DFT results

- V3Mo [Fm-3m], v_V (q = 0) defect (next to 8 V), V-rich limit, 32-atom supercell: mBEEF (remark: doubtful: it includes the strain energy of another functional's geometry) E_f 2.77 eV
- V6AuSi [Pm-3], neutral vanadium-on-silicon antisite, pure-element reservoirs, 32-atom supercell: SevenNet-l3i5 (machine-learned potential) E_f 1.57 eV
- CuTi2O5 [C2/c], neutral Cu vacancy, 32-atom cell, from the pure elements: DFT-HSE06 (remark: doubtful: it includes the strain energy of another functional's geometry) E_f 4.45 eV
- Fe2CoSn [F-43m], Sn_Co (q = 0) defect, pure-element reservoirs, 32-atom supercell: PET-OMat-S (machine-learned potential) E_f 2.63 eV
- LaYCo2 [Amm2], Y_La (q = 0) defect, pure-element reservoirs, 28-atom supercell: MACE-MPA-0 (machine-learned potential) E_f -0.28 eV
- Al2BP3 [Cm], Al_P (q = 0) defect (site 2 of 6), pure-element reservoirs, 72-atom supercell: SCAN (remark: doubtful: it includes the strain energy of another functional's geometry) E_f 2.92 eV
- CaMg3Al8 [P3m1], V_Al (q = 0) defect (site 4 of 4), pure-element reservoirs, 36-atom supercell: DFT (LDA) (remark: doubtful: it includes the strain energy of another functional's geometry) E_f 0.61 eV
- Rb3RhF6 [P-1], V_F (q = 0) defect (site 1 of 3), pure-element reservoirs, 30-atom supercell: DFT-HSE06 (remark: doubtful: it includes the strain energy of another functional's geometry) E_f 4.13 eV
- V15Al [Pm-3m], v_V (q = 0) defect (site 1 of 4), Al-rich limit, 32-atom supercell: r2SCAN+rVV10 E_f 2.51 eV
- V3CoNi2Si3 [P3m1], Si_Ni (q = 0) defect (next to 1 Si and 7 V), pure-element reservoirs, 36-atom supercell: DFT (LDA) (remark: doubtful: it includes the strain energy of another functional's geometry) E_f -1.33 eV
- vacancy-ordered double perovskite Cs2ZrCl6, V_Cs (q = 0) defect, pure-element reservoirs, 36-atom supercell: MACE-MPA-0 (machine-learned potential) E_f 3.79 eV
- ordered Cd0.75Zn0.25S0.75Se0.25 [Amm2], V_S (q = 0) defect (next to 3 Cd and 1 Zn), pure-element reservoirs, 32-atom supercell: DFT-PBEsol E_f 2.17 eV
- Ti5Pt4NiGe5 [Cm], Ni_Ge (q = 0) defect (site 1 of 5), pure-element reservoirs, 45-atom supercell: r2SCAN+rVV10 E_f 3.46 eV
- Ga6AlBAs8 [Pm], Al_Ga (q = 0) defect (site 5 of 6), pure-element reservoirs, 64-atom supercell: DFT-r2SCAN E_f -0.35 eV
- In5GaP6 [P3m1], Ga_P (q = 0) defect (site 1 of 6), pure-element reservoirs, 36-atom supercell: DFT-PBEsol E_f 2.11 eV
- ordered Cd0.5Zn0.5O [Cmmm], F_i (q = 0) defect, pure-element reservoirs, 32-atom supercell: SevenNet-l3i5+D3(BJ) (machine-learned potential) E_f -2.04 eV
- NbWCr2 [P4/mmm], V_Cr (q = 0) defect, pure-element reservoirs, 32-atom supercell: DFT-PBEsol E_f 2.59 eV
- SnGe4S2Se3 [R3m], neutral Ge vacancy (site 2 of 4), 40-atom cell, from the pure elements: DFT-r2SCAN (remark: doubtful: it relaxed to a cell whose proportions differ from the given one's by over 8%) E_f 0.25 eV
- ordered Cd0.625Zn0.375S [P3m1], V_Zn (q = 0) defect (site 3 of 3), pure-element reservoirs, 48-atom supercell: SOGGA (remark: doubtful: it includes the strain energy of another functional's geometry) E_f 4.05 eV
- Ag4CuIn [Cm], V_In (q = 0) defect (13-fold site), pure-element reservoirs, 36-atom supercell: vdW-DF2 (remark: doubtful: it includes the strain energy of another functional's geometry) E_f -0.96 eV
- ordered Mg0.5Zn0.5O [P63mc], V_Mg (q = 0) defect, pure-element reservoirs, 32-atom supercell: DFT (LDA) (remark: doubtful: it includes the strain energy of another functional's geometry) E_f 8.81 eV
- Ag3PtF7 [Cm], neutral Pt interstitial, 33-atom cell, from the pure elements: DFT-PBEsol E_f 1.78 eV
- Ba3Ir4In4 [I-42m], In_Ir (q = 0) defect, pure-element reservoirs, 33-atom supercell: DFT-HSE06 (remark: doubtful: it includes the strain energy of another functional's geometry) E_f 0.11 eV
- Zr2Pt3PdSi4 [P-4m2], Si_i (q = 0) defect, pure-element reservoirs, 40-atom supercell: DFT-HSE06 (remark: doubtful: it includes the strain energy of another functional's geometry) E_f 3.40 eV